{"formula": "lithium scandium titanium oxide LiScTi2O6", "sg": "Pmc21, #26", "case": "Li-site Pb (Pb_Li), 1 in 4", "xc": "r2SCAN+rVV10", "theoretical widest gap near the Fermi level [eV]": 2.152, "theoretical gap between filled and empty levels [eV]": 0.000}
{"formula": "Ga2AlNAs2", "sg": "Cm", "case": "(010) surface, 3.7 Å film", "xc": "HISS", "theoretical smallest direct gap [eV]": 3.440}
{"formula": "cesium titanium selenide CsTiSe2", "sg": "C2/c, #15", "xc": "SevenNet-0 (machine-learned potential)", "energy of formation [eV per atom]": -1.34}
{"formula": "Ge5Si", "sg": "P31m, #157", "xc": "SCAN", "energy of formation [eV per atom]": 0.03}
{"formula": "SbSeCl", "sg": "P3m1, #156", "case": "2D sheet, 2 layers", "xc": "rVV10", "cleavage energy [J/m²]": 0.39}
{"formula": "Ba-Ir-Pd-In compound Ba2IrPdIn4", "sg": "Amm2, #38", "xc": "r2SCAN", "volume [Å³ per atom]": 26.7}
{"formula": "Mn-Fe-Pt-Ni compound Mn2Fe3Pt2Ni3", "sg": "P4mm, #99", "case": "Ni-site Au (Au_Ni) (site 2 of 3), 8.33% Au", "xc": "PBEsol", "remark": "not the ground state", "density of states within about 0.4 eV of the Fermi level [states/eV per atom]": 1.045, "spin polarisation near the Fermi level [%]": -14.11, "net spin moment of the cell [μB]": 63.38, "largest spin moment on one atom [μB]": 3.054}
{"formula": "(100)-oriented Cs3Ag2Cl3Br2 surface", "sg": "I4/mmm, #139", "case": "10.2 Å film", "xc": "HISS", "theoretical band gap [eV]": 4.03}
{"formula": "Ba2CN2BrI", "sg": "Cm, #8", "case": "N-site S (S_N) (site 1 of 2), 1 in 8", "xc": "r2SCAN", "net spin moment of the cell [μB]": 0.999, "largest spin moment on one atom [μB]": 0.198}
{"formula": "Hf4TaSSe9", "sg": "P1, #1", "case": "neutral Hf vacancy (V_Hf) (site 2 of 4), 30-atom cell, from the pure elements", "xc": "r2SCAN+D3(BJ)", "remark": "doubtful: the cell, or its vacuum, may be too small for this result", "defect formation energy [eV]": 5.90}
{"formula": "CaCu4Zn4", "case": "(101) film, about 11 Å thick (on the ordered crystal's own axes)", "xc": "OFR2", "density of states within about 0.2 eV of the Fermi level [states/eV per atom]": 0.424}
{"formula": "Co-Au-Sn compound CoAuSn2", "sg": "P-3m1, #164", "case": "Au-site Cu (Cu_Au), 16.7% Cu", "xc": "HSE06", "density of states within about 0.4 eV of the Fermi level [states/eV per atom]": 0.400}
{"formula": "zirconium monotelluride", "sg": "P-6m2, #187", "case": "Zr-site Ag (Ag_Zr), 1 in 18", "xc": "PBEsol", "substitution energy [eV]": 2.95}
{"formula": "sodium lithium sulfide NaLi3S4", "sg": "C222, #21", "xc": "MACE-MPA-0 (machine-learned potential)", "bulk modulus [GPa]": 29}
{"formula": "tantalum molybdenum nitride Ta3MoN4", "sg": "P2/m, #10", "case": "N-site B (B_N) (next to 1 Mo and 5 Ta), 1 in 16", "xc": "MS-PBEl", "remark": "doubtful: it includes the strain energy of another functional's geometry", "substitution energy [eV]": 1.45}
{"formula": "alpha-FeSO4", "sg": "Cmcm", "case": "neutral O vacancy (2-fold site), 36-atom cell", "xc": "r2SCAN", "mean outward shift of the defect site's first shell of neighbours [Å]": -0.151, "largest shift of a host atom [Å]": 0.160}
{"formula": "platinum germanide Pt8Ge", "sg": "I4/mmm, #139", "case": "(100)-oriented surface, 4.1 Å film", "xc": "PBEsol", "surface energy [J/m²]": 2.37}
{"formula": "Cr-Fe-Rh compound CrFe2Rh", "sg": "I4/mmm, #139", "case": "(100)-oriented surface, 7.2 Å film", "xc": "r2SCAN", "remark": "doubtful", "work function [eV]": 4.36}
{"formula": "Mn4Si3Ge", "sg": "R3, #146", "xc": "PBEsol", "net moment [μB per atom]": 0.48}
{"formula": "Pt-Pd-Sn compound Pt2Pd8Sn", "sg": "C2/m, #12", "xc": "r2SCAN+rVV10", "volume [Å³ per atom]": 15.1}
{"formula": "Ir-Zn compound IrZn8", "case": "(100) surface slab, about 8 Å thick ({110} on the underlying cubic axes), with Cd for the outermost Zn", "xc": "PBEsol", "remark": "doubtful", "density of states within about 0.2 eV of the Fermi level [states/eV per atom]": 0.344}
{"formula": "MgZn3Se3Te", "sg": "P3m1", "case": "(11-20) surface, 4.1 Å film", "xc": "r2SCAN", "electron affinity [eV]": 2.94}
{"formula": "Ca5Ir3S6O6", "sg": "P-62m, #189", "xc": "r2SCAN", "net moment [μB per atom]": 0.20}
{"formula": "D88 pentavanadium trisilicide", "case": "vanadium-site Ti (Ti_V) (15-fold site), 1 in 20", "xc": "r2SCAN", "remark": "doubtful", "density of states within about 0.4 eV of the Fermi level [states/eV per atom]": 0.694}